Computed values

GGA-PBEsol predicts that the (10-10) surface plane of hexagonal CoGa3Zr2 (P63/mmc) (13.5 Å thick film) has a theoretical bandgap energy of 0.00 eV. HSE06 predicts that the (101) surface plane of tetragonal PtY5Zn4 (P4/mmm) (13.8 Å thick film) has a theoretical bandgap energy of 0.00 eV. HSEsol gives the (100) surface plane of tetragonal NaRbSe (P4/nmm) (12.0 Å thick film) a theoretical bandgap energy of 2.45 eV. HSE06 predicts that the (100) surface plane of tetragonal Ir2PdSi2 (P4/mbm) (14.0 Å thick film) has a theoretical bandgap energy of 0.00 eV. GGA-PBEsol gives orthorhombic BrCaCl2Cs2I (Cmcm) a theoretical bandgap energy of 4.26 eV. GGA-PBEsol predicts that SrNa2SeS (C2/m) has a theoretical bandgap energy of 2.53 eV. r2SCAN+rVV10 gives the (010) surface plane of monoclinic Cu2NiSn4 (C2/m) (8.2 Å thick film) a theoretical bandgap energy of 0.00 eV. PBEsol+SOC gives the (110) surface plane of D03 Mg3Pr (5.2 Å thick film) a theoretical bandgap energy of 0.00 eV. PBEsol+DMFT gives trigonal Ca2Nb3O9Sr (P-3m1) a theoretical bandgap energy of 0.00 eV. GW (G0W0@PBE) gives trigonal AlBN2 (P3m1) a theoretical bandgap energy of 5.59 eV. WC gives the (0001) surface of Ir2In3 (P-3m1) (16.5 Å film) a theoretical bandgap energy of 0.00 eV. r²SCAN gives the (110) surface of Hf2CN (P4/nmm) (9.1 Å film) a theoretical bandgap energy of 0.00 eV. HSE06 predicts that the (11-20) surface plane of rhombohedral AuBaGa2 (R-3m) (8.8 Å thick film) has a theoretical bandgap energy of 0.00 eV. WC gives the (100) surface plane of monoclinic ordered In0.5Ga0.25Al0.25Te (C2) (17.6 Å thick film) a theoretical bandgap energy of 0.89 eV. HSE06 gives the (11-20) surface plane of hexagonal Cu4Ga2ScZr (P-6m2) (4.2 Å thick film) a theoretical bandgap energy of 0.00 eV. LDA predicts that a free-standing 2D crystal of trigonal GaIY (P-3m1) (2-layer slab) has a theoretical bandgap energy of 0.00 eV.